trigonal Cd2HgSSe2 in P3m1
functional: HLE17
hole eff. mass (directional harmonic avg.): 0.264 mₑ